Simulation summary

With DFT-r2SCAN, we obtain for vacancy-mediated migration of palladium in cubic hafnium(III) nitride in Fm-3m (Hf-substitutional, in a pair with V_Hf, rich limits at Δμi = 0 or zero vacancy formation energy, whichever is reached first, without other compounds) (remark: this method missed its lab check; diffusion in real samples may be far faster) an activation energy for diffusion including vacancy formation in the hafnium-rich limit of 3.93 eV and an activation energy for diffusion including vacancy formation in the nitrogen-rich limit of 3.04 eV.
Calculations on a tantalum atom occupying a hafnium lattice site complexed with the hydrogen interstitial in ordered Hf0.5Zr0.5O2 in Pc (polar orthorhombic phase, Hf and Zr in alternate (001) planes, charge 0, atom: O with 1 Ta at 2.06 Å, 1 Hf at 2.08 Å and 1 Zr at 2.14 Å, 2.1 Å from the defect) with PBEsol ΔSCF on r2SCAN geometries (remark: such values missed their lab check) yield an O 1s XPS chemical shift vs. the equivalent site in the defect-free crystal of 0.40 eV and an O 1s core-level binding energy shift relative to the average over O sites in the perfect crystal of 0.17 eV.
Calculations on the reaction O-Zr(MeCp)2(OMe)* + NH3 → O-Zr(MeCp)2(NH2)* + MeOH (co-reactant's ligand exchange; following O-H* + Zr(MeCp)2Me(OMe) → O-Zr(MeCp)2(OMe)* + CH4; the grafted Zr is bonded to one O of the surface) on SiO2(101) (α-cristobalite, 4.9 single silanols/nm²) (simulation box cross-sectional area: 1.63 nm2) with HSE06-D3(BJ)//r2SCAN+rVV10 (remark: not checked against measurements) yield a pre-reaction adsorption energy (negative = energetically favorable) of -0.52 eV, a reaction energy after byproduct desorption, relative to the separated reactants of 0.72 eV, an energy of reaction with all products still adsorbed, relative to the isolated reactants of -0.15 eV and a gaseous product desorption energy of 0.87 eV.
Calculations on the Si primary knock-on atom (PKA) in disilicon dinitride oxide (in sinoite (c < b < a), an atom bonded to 3 N and 1 O in a 200-atom cell at 0 K, recoiling along [0.4 -1 0.14], 32° off-bond, 0.5 Å from the Si atom 3.0 Å ahead, one 56.3 eV recoil event) with r2SCAN molecular dynamics yield an elapsed time t at peak PE of 55.3 fs, a displacement of the primary knock-on atom from its lattice site at maximum potential energy of 2.62 angstrom, a minimum N–N distance reached in the cell of 1.93 angstrom, a closest approach between any nitrogen atom and any oxygen atom in the cell of 1.99 angstrom, a closest approach between any nitrogen atom and any silicon atom in the cell of 1.21 angstrom and a minimum O–O distance reached in the cell of 2.13 angstrom.
With rev-vdW-DF2, we obtain for the decomposition of SiH2I2* to SiHI2* + H* over silicon-terminated NbSi2(10-12) with preadsorbed iodine (5.2 atoms/nm²) (slab area 1.53 × 10⁻¹⁴ cm² per cell) (remark: this method missed its lab check on clean surfaces' barriers; the surface itself rearranges) a reaction barrier measured from the adsorbed reactant of 0.69 eV and an Ea,rev (from separately adsorbed products) of 0.86 eV.
Calculations on a Ga atom (neighbours O at 1.87, 1.91 and 1.94 Å; nearest metal Zn at 2.85 Å; 3.33 Å from the defect) with the most spin in its sphere at an O vacancy holding one H (charge 0; as H on metal; the missing O was bonded to 2 Ga and 2 Zn; nearest metals Zn at 1.9 Å, Ga at 2.0 Å, Zn at 2.4 Å, Ga at 2.4 Å and Zn at 3.4 Å) in amorphous gallium-zinc oxide (2:1 Ga:Zn) with DFT-r2SCAN (remark: not checked against measurements; a learned potential made the glass; it may ionize in a larger cell; this method's Ga and In couplings were 30 to 70% too small in two measured radicals; the isotropic part lacks core polarization; this form is never the stable one in HSE06) yield an isotropic average Tr(A)/3 of the ⁶⁹Ga hyperfine tensor of 2858 MHz, a ⁶⁹Ga principal hyperfine coupling (smallest in magnitude) of 2806 MHz, a ⁶⁹Ga hyperfine principal value (intermediate in magnitude) of 2806 MHz and a largest-magnitude ⁶⁹Ga A-tensor principal component of 2961 MHz.
With DD-PBE0 on HSE06 geometries, we obtain for S on N's site next to a vacancy of Al in wurtzite AlN in P63mc (charge 0, spin 1, about Cs symmetry, nucleus: N with 4 Al at 1.89 to 1.90 Å, 2.9 Å from the atom with the most spin, mean of 2 alike, the higher in isotropic coupling's size of 2 such) a ¹⁴N isotropic hyperfine coupling constant of 2.03 MHz, a ¹⁴N dipolar HFCC A_dip (A∥ = A_iso + 2A_dip) of 1.13 MHz, a ¹⁴N nuclear quadrupole coupling constant of 0.11 MHz and a spin-up minus spin-down electron count in the atom's Voronoi cell of 0.038 electrons.
Calculations on a nitrogen atom occupying an oxygen lattice site complexed with a zinc atom occupying an indium lattice site in cubic diindium trioxide (minimum-energy configuration at every charge state) with DFT-HSE06 (remark: the supercell may bias an open shell's anisotropy; not checked against measurements) yield a min. slope of formation energy vs. (001) biaxial tensile strain across orientational variants of the defect, q = +3, EF = VBM of -169 meV/%, a largest (most positive) strain derivative of the formation energy among defect orientations, (001) biaxial tension, charge state +3, Fermi level at the valence band maximum of -44 meV/%, a rate of change of the formation energy with uniaxial-stress tensile strain along [110], q = +3, Fermi energy at the valence band edge, lowest value over orientations of -82 meV/% and a formation energy change per unit tensile strain under [110] uniaxial stress, highest value over orientations, q = +3, EF at the valence band maximum of 12 meV/%.
With RPBE, we obtain for cubic platinum dialuminide in Fm-3m (fluorite, sheared on the (111) plane in the [-1-12] direction, all other stresses relaxed to zero) a Cauchy shear stress at 1.4% shear strain of 0.46 GPa, a Cauchy shear stress at 3.5% shear strain of 1.08 GPa, a Cauchy shear stress at 7% shear strain of 1.85 GPa and a Cauchy shear stress at 8.8% shear strain of 2.08 GPa.
With detailed balance with unit sticking on RPBE//rev-vdW-DF2, we obtain for 1,5-cyclooctadiene adsorbed on Ir(100) (cod: 1,5-cyclooctadiene) (remark: the same calculation in rev-vdW-DF2 missed its lab check on binding energies) a log10(k_des/s⁻¹) at 200 °C of 10.1, a log10(k_des/s⁻¹) at 300 °C of 11.7 and a log10(k_des/s⁻¹) at 400 °C of 12.7.
Calculations on near-interface C_O after H addition in a stack of amorphous Al2O3 on (001)-oriented bixbyite In2O3 (site in bixbyite In2O3, depth 2.5 Å, origin at interface 1) with HISS (remark: one site in one model; shallow levels aren't counted; the passivant doesn't stay bonded at the defect; includes a wider rearrangement of the stack; its depth differs with its charge) yield an energetically favored charge state for a Fermi energy at the top of the bixbyite In2O3 valence band of 7 e and a most stable charge state for EF at the bixbyite In2O3 CBM of -1 e.
Calculations on the process Br2 + Al(OH)2(NH2)(H2O) → NH2Br + AlBr(OH)2(H2O) in the aqueous phase (un-ionized molecules at 1 M in pure water, without explicit solvation) with DLPNO-CCSD(T)/CBS//B3LYP-D4 plus ωB97M-V/SMD solvation (remark: checked against only a few measurements) yield a change in Gibbs energy on reaction at 25 °C of 38.4 kJ/mol.
With HSE06 on r2SCAN+rVV10 geometries, we obtain for wurtzite-type Al0.75Sc0.25N doped with beryllium on 8.33% of the cation sites and oxygen on 8.33% of the anion sites (cell relaxed to zero stress, single Al32Sc12Be4N44O4 SQS, all units switched together via the layered hexagonal phase) (remark: not checked against measurements) a ΔEsw (switching barrier) of 119.6 meV per formula unit.
Calculations on a shorted capacitor of polar (Pca21) Hf0.5Zr0.5O2 (001) between W(110) electrodes (8 cation planes thick, ordered alloy, bcc W strained to fit the film, abrupt single-domain model, polarization counted from cubic fluorite, with Pt in place of the metal of the electrode's first plane at its top interface, polarized away from the top interface) with LDA on r2SCAN+rVV10 geometries (remark: not checked against measurements; an electrode reconstructed) yield an out-of-plane internal field E_int in the film (positive if parallel to the polarization) of -1.1 MV/cm.
With DFT-HSE06, we obtain for substitutional gold in germanium-I (at the measured lattice, charge 0, spin 1/2, about Cs symmetry, nucleus: Ge with 4 Ge at 2.44 to 2.45 Å, 2.44 Å from the atom with the most spin, mean of 2 alike) (remark: sensitive to the k-mesh; rough, as it's sensitive to the k-mesh; the isotropic part lacks core polarization) a germanium-73 hyperfine tensor eigenvalue closest to zero of -3.58 MHz, an intermediate-magnitude principal value of the ⁷³Ge hyperfine tensor of -4.10 MHz and a ⁷³Ge A-tensor eigenvalue of largest magnitude of -11.0 MHz.
With RPBE on rescaled r2SCAN geometries, we obtain for a freestanding 1.2-nm-thick (10-10)-oriented thin film of hexagonal Al3 Ir1 in P63/mmc (10 atomic planes, both outermost planes Al, [0001] transport at 300 K) (remark: not checked against measurements; partly reconstructed from the ideal cut) a ballistic conductance per unit width for a Fermi level shift of -0.2 eV of 3.11 G₀/nm, a ballistic conductance per unit width for a Fermi level shift of -0.1 eV of 2.70 G₀/nm, a ballistic conductance per unit width for a Fermi level shift of +0.1 eV of 3.45 G₀/nm and a ballistic conductance per unit width for a Fermi level shift of +0.2 eV of 3.62 G₀/nm.
Calculations on a periodically ordered alloy containing 1 Li_Ru per 16 Ru lattice sites in elemental ruthenium in P63/mmc (electrically neutral P-6m2 cell of Ru15Li, tensile test along [0001], fully relaxed apart from the imposed strain) with DFT-r2SCAN (remark: run without spin, though a magnetic state lies lower at the highest stress) yield a lateral strain ε_lat parallel to [2-1-10] at 1% axial extension of -0.2 %, a lateral strain ε_lat parallel to [2-1-10] at 2.5% axial extension of -0.6 %, a lateral strain ε_lat parallel to [2-1-10] at 5% axial extension of -1.1 %, a lateral strain ε_lat parallel to [2-1-10] at 7.5% axial extension of -1.5 %, a lateral strain ε_lat parallel to [2-1-10] at 10% axial extension of -1.9 % and a lateral strain ε_lat parallel to [2-1-10] at 12.5% axial extension of -2.3 %.
Calculations on a beryllium atom occupying a gallium lattice site complexed with the fluorine interstitial in wurtzite gallium mononitride in P63mc (charge -1, spin 1/2, about Cs symmetry, nucleus: Ga with 4 N at 1.96 to 1.97 Å, 2.46 Å from the atom with the most spin) with DFT-HSE06 (remark: the isotropic part lacks core polarization) yield a ⁶⁹Ga isotropic hyperfine coupling of -81.3 MHz and an anisotropic part (A∥ − a_iso)/2 of the ⁶⁹Ga hyperfine interaction of 2.89 MHz.
Calculations on a Ga atom (neighbours O at 1.84, 1.85, 1.90 and 2.28 Å; H at 1.59 Å; nearest metal Ga at 2.99 Å; 1.59 Å from the defect) at an O vacancy holding one H (charge +1; as H on metal; the missing O was bonded to 3 Ga; nearest metals Ga at 1.8 Å, Ga at 2.0 Å, Ga at 2.1 Å, Ga at 3.1 Å and Ga at 3.6 Å) in amorphous indium-gallium oxide (1:5 In:Ga) with HSE06 ΔSCF on r2SCAN geometries (remark: not checked against measurements; a learned potential made the glass; without the cell's charged background, about 0.2 eV higher per unit of positive charge) yield a Ga 2p core-level shift (CLS) from the mean Ga binding energy in the pristine film of -0.44 eV.
With r2SCAN ΔSCF on r2SCAN+rVV10 geometries, we obtain for a surface O atom (bonded to 2 Hf; accepting an H bond from N; 0.9 Å below the adsorbate-free surface's top heavy atom) beside reacted Sn(NMe2)4 (turned into C8H25N4Sn (with H from the slab, on Hf and N)) on aminated monoclinic HfO2(001), with 3.8 bridging NH2 and 3.8 bridging OH per nm² (coverage 0.95 per nm²) (remark: its lab check passed, but had no case like this; the surface is metastable, as it has a lower form; other products may be lower) an O 1s core ionization energy (relative to the vacuum level of the surface with no adsorbate, calibrated using one experimental peak) of 533.93 eV, a binding energy offset of the oxygen 1s photoemission peak from the substrate's own peak of -0.78 eV, an initial-state component of the O 1s binding energy shift with respect to the substrate line of -0.69 eV and a final-state contribution to the O 1s core-level shift relative to the substrate peak of -0.09 eV.
With PBE0-D3(BJ) on r2SCAN+rVV10 geometries, we obtain for the reaction Zr-O + H2S → Zr-SH + H-O of one molecule with one Zr-O bond in a-ZrO2 (site-averaged over 3 representative bonds) (remark: the same calculation in r2SCAN+rVV10 missed its lab check on reaction energies; a learned potential made the glass; the search is unsure in glasses with a metal; many such bonds gave no path; at some sites the attacked bond doesn't fully break) a product-state energy with the free molecule plus empty glass as the zero of energy (negative = more stable) of 1.16 eV.
Calculations on Ir on Al's site in alpha-Al2O3 in R-3c (charge +2, spin 1, about C1 symmetry, nucleus: Al with 6 O at 1.79 to 2.12 Å, 2.89 Å from the atom with the most spin) with DFT-HSE06 yield a ²⁷Al quadrupolar coupling constant of -4.09 MHz, a quadrupolar asymmetry parameter ηQ of 0.27, a spin-up minus spin-down electron count in the atom's Voronoi cell of 0.003 electrons, a l = 0 projected spin population in the atom's PAW sphere of 0.001 electrons and a local p-channel spin population (PAW-sphere projection) of 0.001 electrons.
Calculations on substitutional mercury in cubic diamond (carbon) (charge 0, spin 1, about C2v symmetry, nucleus: C with 4 C at 1.51 to 1.55 Å, 4.61 Å from the atom with the most spin, mean of 4 alike) with PBEsol on HSE06 geometries yield an A_iso(¹³C) of 8.55 MHz, a b(¹³C) (where A∥ = a + 2b) of 1.25 MHz and a spin-up minus spin-down electron count in the atom's Voronoi cell of 0.019 electrons.
With optB88-vdW//rev-vdW-DF2, we obtain for the reaction Si2H6* → 2 SiH3* on Si-terminated IrSi(011) (axes b < a < c) precovered with 5.1 F per nm² (slab area 1.57 × 10⁻¹⁴ cm² per cell) (remark: the same calculation in rev-vdW-DF2 missed its lab check on clean surfaces' barriers; only an estimate, as no saddle converged; further bonds break past the saddle) an Ea,rev (from separately adsorbed products) of 2.95 eV.